Calculated properties

The initial uptake of Mo(CO)6 with no inhibitor on bare CoSi2(111), ending in a Si-Co-Si trilayer versus amorphous SiO2 with 4.1 OH per nm² (precursor at 10 Pa) was studied in transition-state theory on optB88-vdW//r2SCAN+rVV10 (no better than guessing on published processes) (remark: r2SCAN+rVV10 missed its lab check on sticking probabilities; first steps on ideal surfaces, not a film's selectivity; one patch of a glass that a learned potential made; the limits are for a further step that takes 1 s or no time; the slab has a lower form; this approach missed its lab check on selectivity; uptake on CoSi2(111) is rough), where its lower limit of log10 of the uptake rate on CoSi₂(111) over that on SiO₂ at 150 °C equals -1.3, its lower limit of log10 of the uptake rate on CoSi₂(111) over that on SiO₂ at 250 °C equals -4.0, its lower limit of log10 of the uptake rate on CoSi₂(111) over that on SiO₂ at 350 °C equals -5.9, its upper limit of log10 of the uptake rate on CoSi₂(111) over that on SiO₂ at 150 °C equals -0.3, its upper limit of log10 of the uptake rate on CoSi₂(111) over that on SiO₂ at 250 °C equals -0.9 and its upper limit of log10 of the uptake rate on CoSi₂(111) over that on SiO₂ at 350 °C equals -1.3.